DFT-PBE gives LiInSe2 in Pna21 a density of 4.28 g/cm³, an energy above competing phases of -71 meV/atom and a cohesive energy of 3.17 eV/atom. Measurements on it find a density of 4.47 g/cm³ (orthorhombic).
DFT-r2SCAN predicts that intermetallic Ta2V2CrOs3 in Pm, No. 6 has a density of 15.30 g/cm³, a cohesive energy of 6.87 eV/atom and a states at Fermi level of 0.77 per eV per atom.
rev-vdW-DF2 predicts that ordered NI0.5Br0.5O3 in P1, No. 1 has a density of 2.98 g/cm³.
DFT-r2SCAN gives Co6NiPt in P-6m2 a density of 11.10 g/cm³, an energy above competing phases of 23 meV/atom, a cohesive energy of 4.88 eV/atom and a states at Fermi level of 0.47 per eV per atom.
DFT-PBE gives PbCl4 (tetrachloroplumbane) in P-6m2, No. 187 a density of 3.12 g/cm³, an energy above competing phases of 61 meV/atom and a cohesive energy of 2.40 eV/atom.
DFT-r2SCAN predicts that beryllium aluminum titanium oxide (BeAl2TiO6) in P21, No. 4 has a density of 3.89 g/cm³, an energy above competing phases of 42 meV/atom and a cohesive energy of 6.49 eV/atom.
DFT-PBE predicts that AsCoNaO4 in P21, No. 4 has a density of 3.33 g/cm³, an energy above competing phases of 65 meV/atom and a cohesive energy of 4.36 eV/atom.
DFT-r2SCAN gives NdMnSb2 in P4/nmm a density of 7.16 g/cm³, an energy above competing phases of 34 meV/atom and a states at Fermi level of 0.24 per eV per atom.
DFT-PBE predicts that neodymium platinum silicide (NdPtSi) in I41md, No. 109 has a density of 9.45 g/cm³, an energy above competing phases of -82 meV/atom and a states at Fermi level of 0.74 per eV per atom.
DFT-r2SCAN predicts that magnesium cobalt silicide (Mg4Co5Si3) in Amm2, No. 38 has a density of 4.98 g/cm³, an energy above competing phases of 27 meV/atom, a cohesive energy of 3.94 eV/atom and a states at Fermi level of 0.43 per eV per atom.
DFT-PBE gives intermetallic Y3Ga5 in Cmcm, No. 63 a density of 5.97 g/cm³, an energy above competing phases of 5 meV/atom, a cohesive energy of 3.88 eV/atom and a states at Fermi level of 0.51 per eV per atom.
DFT-PBE predicts that potassium iron nickel selenide (KFe2Ni4Se2) in P4/mmm, No. 123 has a density of 6.20 g/cm³, an energy above competing phases of 70 meV/atom, a cohesive energy of 4.19 eV/atom and a states at Fermi level of 0.57 per eV per atom.